[r²SCAN+rVV10] wurtzite-structure ZnO containing 8.33 at.% lithium and 8.33 at.% indium relative to total cations, 0 GPa, Zn40Li4In4O48 quasirandom supercell, single configuration: Zn effective coordination number = 3.9, mean bond length at Zn sites = 1.966 Å, Li effective coordination number = 3.8, mean bond length at Li sites = 1.966 Å, In effective coordination number = 4.1, mean bond length at In sites = 2.068 Å
[LDA] wurtzite AlN alloyed with In at 16.7% of the cation sites, 0 GPa, Al40In8N48 quasirandom supercell, single configuration (remark: the same calculation in r2SCAN+rVV10 missed its lab check): thickness coupling coefficient kt² = 6.2 %
[HSE06] antiperovskite Sc3AlC in Pm-3m, r2SCAN structure (remark: its Fermi surface is small, so slight doping could change this greatly): Sharvin conductance per unit area through the (001) plane = 0.0490 ×10¹⁵ S/m², Sharvin conductance per unit area through the (110) plane = 0.0447 ×10¹⁵ S/m², Sharvin conductance per unit area through the (111) plane = 0.0454 ×10¹⁵ S/m²
[rev-vdW-DF2] the reaction SiF3* → SiF2* + F* on Ru(0001) (remark: this method missed its lab check): intrinsic activation energy of the surface step, from the adsorbed reactant = 1.09 eV
[HSE06 (relaxed in HSE06)] fluorine substituting for oxygen in amorphous In2O3, site: O, original bonds: In 2.12/2.12/2.18/2.25 Å, Fermi level: CBM, reference states: ½F2 and ½O2 (remark: a learned potential made the glass; not checked against measurements; one site in one model; the ion has left its site, so it's more like an interstitial near a neutral vacancy): defect formation energy E^f[X^q] for q = -1 = 1.62 eV
[r²SCAN on HSE06 geometries] zinc monoxide (ZnO), Cu-on-Zn substitution adjacent to a Zn vacancy defect, charge 0, spin 3/2, about C1 symmetry, nucleus: O with 1 Cu at 1.90 Å and 3 Zn at 2.01 to 2.02 Å, 1.9 Å from the atom with the most spin, mean of 2 alike (remark: another electronic state than HSE06's; sensitive to the k-mesh): ¹⁷O quadrupole coupling constant = -3.37 MHz, Voronoi spin population of the atom = 0.198 electrons
[LAK + Landauer transport] L12 Al3Sc Σ5 (210)[001] STGB containing Al substituted for Sc, boundary loaded with 2.68 solute atoms per nm² (remark: the same calculation in r2SCAN missed its lab check on pure metals' clean boundaries; may not be converged): increase in resistance-area product over the clean boundary = 0.5 fΩ m², areal resistance = 2.06 fΩ m², mean electron reflectance = 54.2 %, Landauer conductance per unit area = 0.2629 ×10¹⁵ S/m²
[r²SCAN+rVV10//rev-vdW-DF2] dissociation of adsorbed SiHCl3 into adsorbed SiCl3 and adsorbed H on the Ru/Si-terminated (110) surface of CsCl-type RuSi (remark: not checked against measurements): reaction energy relative to isolated adsorbed species, without coadsorbate interactions = -1.28 eV
[RPBE//rev-vdW-DF2] elementary step Al(CH3CH(CH2)CH3)(acac)_ad → Al(acac)_ad + CH3CH(CH2)CH3_ad on the Al/Rh-terminated (110) face of RhAl, acac: acetylacetonate (remark: this method puts whole depositions too far uphill): reaction energy relative to isolated adsorbed species, without coadsorbate interactions = -0.63 eV
[PBEsol] polar orthorhombic (Pca21) HfO2 with Si on 6.25% of the cation sites, 0% biaxial strain relative to the polar phase's (001) plane, lowest-energy orientation for this phase, one Hf30Si2O64 SQS cell (remark: not checked against measurements): ΔE relative to the polar Pca2_1 film = 0.0 meV per formula unit
[HSE06 + Boltzmann transport with a constant mean free path] ZrNi4P2 in P4_2/mnm, r2SCAN-relaxed structure (remark: not checked against measurements): transverse orbital magnetoresistance Δρ/ρ at Bλ = 100 T nm (averaged over three axes) = 1.9 %, transverse orbital magnetoresistance Δρ/ρ at Bλ = 1000 T nm (averaged over three axes) = 45 %, orbital contribution to the longitudinal magnetoresistance at Bλ = 100 T nm, averaged over x, y and z = 0.64 %, orbital contribution to the longitudinal magnetoresistance at Bλ = 1000 T nm, averaged over x, y and z = 9.9 %
[transition-state theory on rev-vdW-DF2//r²SCAN+rVV10 (no better than guessing on published processes)] bare TiN(100) versus hydroxylated monoclinic ZrO2(-111), with 4.5 bridging OH per nm², initial uptake of tetrakis(dimethylamido)zirconium after the inhibitor bis(dimethylamino)dimethylsilane (100 Pa; a layer with a one-molecule gap in each cell wherever it stays), precursor supplied at 10 Pa (remark: this method missed its lab check on sticking probabilities; first steps on ideal surfaces, not a film's selectivity; this approach missed its lab check on selectivity; uptake on TiN(100) may be too high): decimal log of the ratio of uptake rates on TiN(100) and on ZrO2 at 150 °C = 0.4